Computed values

GGA-PBEsol gives neutral V_S (3-fold site) in rhombohedral CaHf4S8 in R-3m, no. 166 (26-atom cell, from the pure elements) a formation enthalpy of 4.13 eV.
HSE gives neutral V_O (site 1 of 2) in monoclinic ClH2NdO2 in P21/m, no. 11 (24-atom cell) a theoretical largest eigenvalue gap in the neighborhood of the Fermi level of 4.588 eV, a theoretical HOMO-LUMO gap of 4.588 eV, a total spin magnetic moment of the cell of 12 μ_B and a maximum site-projected spin moment of 2.829 μ_B.
optB86b-vdW gives a (110)-oriented slab of Al3Cu4W (about 8 Å thick) a mean density of states in a window of roughly ±0.2 eV centred on E_F of 0.250 states/eV per atom.
r²SCAN predicts that tetragonal Au3V2(110) surface in P4/nmm, no. 129 (9.3 Å film) (remark: not the ground state; doubtful) has a WF of 4.52 eV.
r²SCAN gives a 2D slab of HfS8Zr3 a cell length a of 7.356 Å and a height difference Δz between the highest and lowest atoms of 2.879 Å.
HISS gives rhombohedral S2Sc3(11-20) surface in R-3m, no. 166 (5.3 Å film) a mean density of states in a window of roughly ±0.2 eV centred on E_F of 0.678 states/eV per atom.
rev-vdW-DF2 gives Pb_Bi (site 1 of 2) in rhombohedral BaBiO3 (1 in 6) (remark: doubtful: it includes the strain energy of another functional's geometry) an energy of substitution of 0.59 eV.
PET-OMAD-S (machine-learned potential) predicts that Pb4Ge2TeSe5 in C2/m has a formation energy of -0.38 eV per atom.
optB88-vdW predicts that Ta_V in L10 IrV in P4/mmm, no. 123 (1 in 16) has a mean density of states in a window of roughly ±0.4 eV centred on E_F of 1.041 states/eV per atom.
TASK gives cubic KNaRbSb(110) surface in F-43m, no. 216 (11.5 Å film) an ionization potential (IP) of 2.11 eV.
SevenNet-0 (machine-learned potential) predicts that Cr2AsPS8 in Cm (remark: doubtful: it includes the strain energy of another functional's geometry) has a CrPS4–CrAsS4 mixing energy (C2/m endmembers as reference) of 4.450 meV per atom.
EV93 gives monoclinic Co3Fe2Pt4(001) surface in C2/m, no. 12 (22.5 Å film) a WF of 3.85 eV.
r2SCAN+SOC gives neutral V_Pt in monoclinic Ge2IrPt in P21/m, no. 11 (32-atom cell) a mean density of states in a window of roughly ±0.4 eV centred on E_F of 0.224 states/eV per atom.
DFT-LDA predicts that the (100) surface of BeHg2Te3 in Cmc21 (19.6 Å film) has a CBM depth below vacuum of 4.38 eV.
r²SCAN predicts that Ta_Hf in a sheet of HfS6Zr2 (1 in 4) (remark: doubtful) has a WF of 5.25 eV.
GGA-PBEsol predicts that La_Ca in orthorhombic As4Ca2NbNi3 in C222, no. 21 (1 in 6) has an energy of substitution of -0.72 eV.
DFT-LDA gives neutral V_Te (next to 1 Mg, 2 Pb and 3 Sn) in monoclinic MgPbSn2Te4 in P2/m, no. 10 (32-atom cell, from the pure elements) (remark: doubtful: it includes the strain energy of another functional's geometry) a formation enthalpy of 2.43 eV.
MS-PBEl predicts that F_S in cubic AsCu3S4 in P-43m, no. 215 (1 in 16) (remark: doubtful: it includes the strain energy of another functional's geometry) has an energy of substitution of -1.94 eV.
r2SCAN+rVV10 gives Ca_Ta in trirutile NiO6Ta2 (1 in 8) a total spin magnetic moment of the cell of 5 μ_B and a maximum site-projected spin moment of 1.380 μ_B.
EAM (force field) predicts that Ti4Ag3 in I4/mmm has a c44 of 47.83 GPa, a VRH Poisson's ratio of 0.358, an isotropic aggregate V_P of 4.442 km s⁻¹, a S-wave velocity of the polycrystalline material of 2.086 km s⁻¹ and a Debye temperature derived from elastic moduli of 267.8 K.
HSEsol gives monoclinic Al5As6In(100) surface in C2, no. 5 (6.1 Å film) (remark: doubtful: it includes the strain energy of another functional's geometry) a surface energy σ of 0.92 J/m².
r²SCAN predicts that neutral V_Ca in trigonal Ag3As2Ca3Sb in P31m, no. 157 (27-atom cell, from the pure elements) has a formation enthalpy of 3.49 eV.
r²SCAN gives V substituting for Ti in TiRh4Zn2Al in P4/mmm (1 in 4) an energy of substitution of 1.26 eV.
HSE predicts that neutral V_Zn in orthorhombic Cu5Pt2Zn in Pbam, no. 55 (32-atom cell) has a mean density of states in a window of roughly ±0.4 eV centred on E_F of 0.191 states/eV per atom.